First-principles data

vdW-DF-C09 predicts that Ag substituting for Zn (next to 2 Cu, 4 Ir and 6 Zn) in Ir2CuZn5 intermetallic [I4/mmm] (1 in 20) has a density of states within about 0.4 eV of the Fermi level of 0.329 states/eV per atom. HSE06+D3(BJ) predicts that P substituting for Se (3-fold site) in Sb3Se4 [R-3m] (1 in 16) has a density of states within about 0.4 eV of the Fermi level of 0.330 states/eV per atom. PBEsol predicts that a neutral Co-on-Ir antisite defect in Ir2CoAl3 intermetallic [P4/mmm] (24-atom cell) has a density of states within about 0.4 eV of the Fermi level of 0.320 states/eV per atom, a spin polarisation near the Fermi level of 7.95 %, a net spin moment of the cell of 1.083 μB and a largest spin moment on one atom of 0.330 μB. optB88-vdW gives Rh2NiInB [P2/m] a density of states within about 0.4 eV of the Fermi level of 0.388 states/eV per atom. TM gives a neutral V vacancy (next to 5 C and 1 N) in Ti4V2C3N3 [P4mm] (48-atom cell) a density of states within about 0.4 eV of the Fermi level of 0.386 states/eV per atom. PBEsol+D3(BJ) gives famatinite Cu3SbS4 [I-42m] a density of states within about 0.4 eV of the Fermi level of 0.311 states/eV per atom. r2SCAN predicts that the neutral Hg vacancy in Sn2HgS3 (tin mercury sulfide) [I4/mmm] (30-atom cell) has a density of states within about 0.4 eV of the Fermi level of 0.231 states/eV per atom. PBEsol gives Co4Cu intermetallic [P-6m2] a density of states within about 0.4 eV of the Fermi level of 0.950 states/eV per atom, a spin polarisation near the Fermi level of -48.55 %, a shear modulus (Hill average) of 93.03 GPa, a Young's modulus (Hill average) of 245.1 GPa, an elastic constant C11 of 365.5 GPa and an elastic constant C12 of 200.3 GPa. rVV10 gives the neutral Cu interstitial in MoVS3Se [Pmm2] (24-atom cell) a density of states within about 0.4 eV of the Fermi level of 0.475 states/eV per atom. TM predicts that SnTa2Te6 (tin tantalum telluride) [P-1] has a density of states within about 0.4 eV of the Fermi level of 0.509 states/eV per atom. r2SCAN gives the neutral vanadium vacancy in VB (vanadium monoboride) [Pnma] (32-atom cell) a density of states within about 0.4 eV of the Fermi level of 0.365 states/eV per atom. PBEsol predicts that Pb substituting for Ge in Co5Ge3 [P63/mcm] (1 in 12) has a density of states within about 0.4 eV of the Fermi level of 0.997 states/eV per atom, a spin polarisation near the Fermi level of -34.05 %, a net spin moment of the cell of 11.4 μB and a largest spin moment on one atom of 0.804 μB. r2SCAN predicts that Cu substituting for Rh in YRh4Ge2 (yttrium rhodium germanide) [P42/mnm] (1 in 16) has a density of states within about 0.4 eV of the Fermi level of 0.603 states/eV per atom. r²SCAN+D3(BJ)-ATM gives S substituting for N in Ti4ZnInN2 (titanium zinc indium nitride) [P-6m2] (1 in 8) a density of states within about 0.4 eV of the Fermi level of 0.461 states/eV per atom. r2SCAN gives S substituting for P in BaV2P2 (barium vanadium phosphide) [I4/mmm] (1 in 10) a density of states within about 0.4 eV of the Fermi level of 0.620 states/eV per atom. r²SCAN-L gives Al5As4Sb [C2/m] a density of states within about 0.4 eV of the Fermi level of 0.325 states/eV per atom. HSE06 predicts that Y6C3Se2 [C2/m] has a density of states within about 0.4 eV of the Fermi level of 0.324 states/eV per atom. PBEsol gives Al substituting for Mg in MgTiTa intermetallic [P4/nmm] (12.5% Al) a density of states within about 0.4 eV of the Fermi level of 0.976 states/eV per atom. PBEsol predicts that P substituting for Si (site 1 of 3) in Fe4TiSi3 (iron titanium silicide) [P4/mmm] (1 in 12) has a density of states within about 0.4 eV of the Fermi level of 0.586 states/eV per atom. HISS+SOC predicts that S substituting for P in BaPd2P4 (barium palladium phosphide) [I4/mmm] (1 in 16) has a density of states within about 0.4 eV of the Fermi level of 0.159 states/eV per atom. LDA predicts that Pb substituting for Mg (site 1 of 5) in Mg15Y [P-6m2] (1 in 45) has a density of states within about 0.4 eV of the Fermi level of 0.447 states/eV per atom. r2SCAN gives PuH2 [Fm-3m] (remark: not the ground state) a density of states within about 0.4 eV of the Fermi level of 1.040 states/eV per atom, a spin polarisation near the Fermi level of 80.04 % and a largest spin moment on one atom of 5.295 μB. LDA gives Al substituting for Ta in TaSi2 (tantalum disilicide) [P3112] (1 in 9) (remark: doubtful: the average over energy may be far from the value at the Fermi level itself, and can even change the other way) a density of states within about 0.4 eV of the Fermi level of 0.288 states/eV per atom. optB88-vdW predicts that a neutral Ge-on-Sn antisite (next to 3 C and 1 Ge) in Sn2Si6C5Ge3 [Pm] (32-atom cell) has a density of states within about 0.4 eV of the Fermi level of 0.162 states/eV per atom. HSE06 predicts that a neutral Mo-on-vanadium antisite defect in V2Mo7 intermetallic [P-3m1] (36-atom cell) has a density of states within about 0.4 eV of the Fermi level of 0.419 states/eV per atom. PBEsol predicts that a neutral Ni-on-Pt antisite defect (next to 2 Co, 10 Fe and 2 Ni) in Fe11Co2Pt2Ni intermetallic [Pmm2] (32-atom cell) has a density of states within about 0.4 eV of the Fermi level of 0.909 states/eV per atom, a spin polarisation near the Fermi level of -51.73 %, a net spin moment of the cell of 69.36 μB and a largest spin moment on one atom of 2.793 μB. HSE06 gives the neutral W vacancy (next to 2 Mo and 6 W) in W8Mo intermetallic [I4/mmm] (27-atom cell) a density of states within about 0.4 eV of the Fermi level of 0.426 states/eV per atom. r²SCAN+rVV10 predicts that Ti substituting for Zr in ZrWN2 (zirconium tungsten nitride) [P-6m2] (1 in 8) has a density of states within about 0.4 eV of the Fermi level of 0.374 states/eV per atom. PBEsol predicts that RuRhCo2Ni [Cm] has a density of states within about 0.4 eV of the Fermi level of 1.451 states/eV per atom, a spin polarisation near the Fermi level of -12.70 %, a largest spin moment on one atom of 1.165 μB and an energy of mixing from RuRhCo3 and RuRhNi3 in the Cm structure of 9.103 meV/atom. r2SCAN gives a neutral Ti-on-Cu antisite defect in Ti3Cu intermetallic [Pm-3n] (32-atom cell) a density of states within about 0.4 eV of the Fermi level of 1.242 states/eV per atom. HSE06 gives a neutral As vacancy (site 1 of 2) in In3N2As [Cm] (36-atom cell) a density of states within about 0.4 eV of the Fermi level of 0.086 states/eV per atom. r²SCAN+SOC gives the neutral Al vacancy (site 3 of 5) in Ca2AgAl7 intermetallic [P4mm] (40-atom cell) a density of states within about 0.4 eV of the Fermi level of 0.273 states/eV per atom.